Calculated properties

alpha-Al2O3 in R-3c, Y on Al's site next to a vacancy of O, charge -1, spin 1/2, about C1 symmetry, nucleus: Y with 7 O at 2.12 to 2.99 Å, part of the defect and with the most spin | r²SCAN on HSE06 geometries | net spin on the atom (in its Voronoi cell): 0.363 electrons
diamond-cubic Ge in Fd-3m, interstitial vanadium (V, which isn't a vacancy), at the measured lattice, charge +1, spin 2, about Td symmetry, nucleus: Ge with 4 Ge at 2.45 to 2.51 Å and 1 V at 2.85 Å, 2.85 Å from the atom with the most spin, mean of 6 alike | r²SCAN on HSE06 geometries (remark: a mean over unlike nuclei or directions) | net spin on the atom (in its Voronoi cell): 0.069 electrons
4H-SiC in P63mc, No. 186, gold interstitial defect, 4H polytype, charge +2, spin 1/2, about Cs symmetry, nucleus: Au with 4 C at 2.04 to 2.38 Å and 1 Si at 2.31 Å, part of the defect, 2.1 Å from the atom with the most spin | r²SCAN on HSE06 geometries | net spin on the atom (in its Voronoi cell): 0.157 electrons
zinc-blende SiGe in F-43m, No. 216, tungsten interstitial defect, an ordered alloy, charge +1, spin 1/2, about C3v symmetry, nucleus: W with 4 Si at 2.44 to 2.52 Å and 6 Ge at 2.79 to 2.87 Å, part of the defect and with the most spin | DD-PBE0 on HSE06 geometries (remark: sensitive to the k-mesh) | net spin on the atom (in its Voronoi cell): 0.262 electrons
rutile SnO2, gallium at the tin position neighboring indium at the tin position, charge -1, spin 1/2, about Cs symmetry, nucleus: Sn with 6 O at 2.05 to 2.09 Å, 3.61 Å from the atom with the most spin | DD-PBE0 on HSE06 geometries | net spin on the atom (in its Voronoi cell): 0.000 electrons
m-HfO2, niobium at the hafnium position neighboring tin at the hafnium position, charge 0, spin 1/2, about C1 symmetry, nucleus: O with 1 Nb at 1.98 Å, 1 Hf at 2.09 Å and 1 Sn at 2.12 Å, 1.98 Å from the atom with the most spin | r²SCAN on HSE06 geometries | net spin on the atom (in its Voronoi cell): 0.015 electrons
diamond cubic Si in Fd-3m, Au on Si's site next to Sb on Si's site, charge 0, spin 1, about C3v symmetry, nucleus: Si with 4 Si at 2.36 Å, 7.69 Å from the atom with the most spin, mean of 6 alike | PBEsol on HSE06 geometries (remark: the ground state is unsure) | net spin on the atom (in its Voronoi cell): 0.016 electrons
quartz (SiO2) in P3221, No. 154, nitrogen at the oxygen position neighboring a lithium interstitial defect, charge -1, spin 1/2, about C1 symmetry, nucleus: Si with 4 O at 1.60 to 1.62 Å, 3.14 Å from the atom with the most spin | r²SCAN on HSE06 geometries (remark: this charge is never the stable one) | net spin on the atom (in its Voronoi cell): 0.007 electrons
zinc-blende GaAs, silicon at the arsenic position neighboring a vacancy on the arsenic sublattice, charge +1, spin 1/2, about Cs symmetry, nucleus: Ga with 1 Si at 2.35 Å and 2 As at 2.42 Å, 4.32 Å from the atom with the most spin | HSE06 (remark: this charge is never the stable one) | net spin on the atom (in its Voronoi cell): 0.077 electrons | net s spin on the atom (in its PAW sphere): 0.002 electrons | net p spin on the atom (in its PAW sphere): 0.026 electrons | net d spin on the atom (in its PAW sphere): 0.001 electrons
monoclinic ZrO2 in P21/c, Nb on Zr's site next to a vacancy of O, charge 0, spin 1/2, on the O site with 4 Zr at a mean 2.21 Å, about C1 symmetry, nucleus: Zr with 7 O at 2.05 to 2.28 Å, 3.41 Å from the atom with the most spin | PBEsol on HSE06 geometries | net spin on the atom (in its Voronoi cell): 0.012 electrons
zinc-blende GaP in F-43m, Te on P's site next to a vacancy of P, charge +1, spin 1/2, about C1 symmetry, nucleus: Ga with 3 P at 2.37 to 2.38 Å, with the most spin | PBEsol on HSE06 geometries (remark: this charge is never the stable one) | net spin on the atom (in its Voronoi cell): 0.327 electrons
β-Si3N4, iridium at the silicon position, charge 0, spin 1/2, about Cs symmetry, nucleus: Si with 4 N at 1.71 to 1.72 Å, 3.14 Å from the atom with the most spin | PBEsol on HSE06 geometries | net spin on the atom (in its Voronoi cell): 0.008 electrons